Calculated properties

## reaction Mo(CH2CHCHCH2)3(g) + 3 chd(g) → Mo(s) + 3 cyclo[CH2CH2CH2CH2CHCH](g) + 3 CH2CHCCH(g), chd: 1,3-cyclohexadiene
CCSD(T) with measured sublimation enthalpies results
change in enthalpy on reaction, ΔH, at 298 K: 1.84 eV

## amorphous SiO2 film surface with an areal OH density of 4.1/nm², reaction O-H* + HfCp(NMe2)3 → O-Hf(C5H5)(NMe2)2* + HNMe2 (HfCp(NMe2)3 = (cyclopentadienyl)tris(dimethylamido)hafnium) at a full inhibitor layer of trimethoxy(propyl)silane (bound by Si(nPr)(OMe)3 + H* → SiC5H13O2* + CH4O; 2.8 per nm²), 1.45 nm² cell, gas at 10 Pa
transition-state theory on r2SCAN+rVV10 results
remark: not checked against measurements; a higher saddle may lie on the way; a spectator ligand has slipped on or left its metal; no saddle was found; one patch of a glass that a learned potential made; the products lie above the transition state; the slab has a lower form; with estimated vibrations
log10 of the net rate per site in s⁻¹ at 150 °C, for this reaction in the absence of competing ones: -33.0
log10 of the net rate per site in s⁻¹ at 250 °C, for this reaction in the absence of competing ones: -27.5
log10 of the net rate per site in s⁻¹ at 350 °C, for this reaction in the absence of competing ones: -23.7

## low-density non-crystalline InGaZnO4 (mass density 4.75 g/cm³), O atom (bonded to 1 Ga and 3 Zn; to 1 Ga and 2 Zn without the defect; 3.78 Å from the defect) at interstitial H (charge -1; as a hydroxyl; nearest metals Zn at 2.5 Å, In at 2.9 Å, Ga at 3.3 Å, Ga at 3.4 Å and Zn at 3.6 Å)
DFT-r2SCAN results
remark: not checked against measurements; a learned potential made the glass; it may ionize in a larger cell; metals trap two of the electrons, and in HSE06 such forms are almost never as stable as charge +1; without the cell's charged background, about 0.2 eV higher per unit of positive charge; with the core hole its sign may differ
initial-state O 1s binding energy relative to the average for oxygen in the defect-free film: 0.11 eV
initial-state O 1s core-level shift (CLS) from the same atom's binding energy in the pristine structure: 0.77 eV

## monoclinic HfO2 (space group P21/c), Si on Hf's site, in its lowest form at each charge
DFT-HSE06 results
remark: not checked against measurements
defect relaxation volume for q = 0: -0.2 Å³
slope of the defect formation energy versus biaxial strain in the (001) plane (tensile positive) for charge state 0: 86 meV/%
dE_f/dε (uniaxial stress ∥ [100], tensile ε > 0, q = 0): -35 meV/%

## silicon (100) surface, 2×1 dimer reconstruction, with one hydrogen atom on each dimer atom, reaction Si-H* + MoCl5 → Si-Cl* + MoHCl4 at a full inhibitor layer of butylphosphonic acid (bound by BuPO3H2 + H* → PC4H10O3* + H2; 5.1 per nm²), 1.18 nm² cell, gas at 10 Pa
transition-state theory on r2SCAN+rVV10 results
remark: not checked against measurements; a surface atom is drawn up, over an unknown barrier; from a constrained structure, not a true saddle; other bonds change too; the final products' energy is unknown; with estimated vibrations
log10 of the net rate per site in s⁻¹ at 250 °C, for this reaction in the absence of competing ones: -23.1
log10 of the net rate per site in s⁻¹ at 400 °C, for this reaction in the absence of competing ones: -18.0
log10 of the net rate per site in s⁻¹ at 550 °C, for this reaction in the absence of competing ones: -14.8

## β-Si3N4(0001) with 6.0 NH2 and 6.0 NH per nm², band of the Mo-N stretch of N bonded to Mo and Si (mixed with the twist of NH2 bonded to two Si; Si-N stretch of N bonded to Mo and Si; one mode per cell) at the reacting site before the step N-MoF5* + NH3 → N-MoF4(NH2)* + HF (earlier: MoF6 binds at N-H and loses F as HF; one surface proton had also moved), 1.5 nm² cell
r2SCAN+rVV10 results
d_avg of the bonds involved in the stretching mode: 1.768 Å
bond-parallel Cartesian force constant k_∥ between the two bonded atoms: 31.6 eV/Å²
participation of the named motion in the band: 30 %

## reaction Ru(EtCp)(dmpd)* + O* → Ru(dmpd)* + cyclo[C(CH2CH3)(O)CHCHCHCH]* on Ru(0001) precovered with 7.5 O per nm², 1.59 nm² cell, dmpd: 2,4-dimethylpentadienyl
harmonic transition-state theory on RPBE//rev-vdW-DF2 results
remark: the path may rise further; only an estimate, as no saddle converged; may be too fast, as any rise to the separated fragments isn't counted
lg(k_f/s⁻¹) at 200 °C, site-normalised, unit coverages: -12.9
lg(k_f/s⁻¹) at 300 °C, site-normalised, unit coverages: -8.2
lg(k_f/s⁻¹) at 400 °C, site-normalised, unit coverages: -4.9